Within PET-OMat-S (machine-learned potential), NbSbTe in P4/nmm is found to have a formation energy per atom of -0.04 eV/atom.
Sr2ZrAu3Sb4 (strontium zirconium gold antimonide) in P-4m2 was studied in MACE-MPA-0 (machine-learned potential), where its cell volume per atom equals 26.5 Å³/atom.
Within optB88-vdW, Li2CN2 in I4/mmm (-1% biaxial strain in the (001) plane) is found to have an effective mass of electrons of 0.80 m_0.
the Ir-Ni compound Ir8Ni in I4/mmm (+0.75% uniaxial strain along [100]) was studied in DFT (PBEsol), where its cell volume per atom equals 13.8 Å³/atom.
the Gd-Pd-In compound Gd2Pd6In in P-3m1 (-0.75% uniaxial strain along [0001]) was studied in DFT (PBEsol), where its DOS spin polarization near EF equals -3.02 %, its largest single-site spin moment (m_max) equals 6.975 μB, its strain-induced change in total energy equals 0.241 meV atom⁻¹ and its axial stress under uniaxial loading (tensile positive) equals -0.596 GPa.
Experimentally, unstrained GeSe2 (amorphous) has an optical gap of 2.2 eV (optical absorption). GeSe2 in I-42d (on the lattice of GeS2) was studied in GW (G₀W₀@PBEsol), where its theoretical band gap equals 1.62 eV.
the Eu-Pt-Al compound EuPtAl2 in R3m was studied in MACE-MPA-0 (machine-learned potential), where its elastic Debye temperature θD equals 256.7 K.
Within optB88-vdW, La2BiTe in Cmme (+0.75% biaxial strain in the (001) plane) is found to have a mean density of states in a window of roughly ±0.4 eV centred on EF of 0.575 states/eV per atom.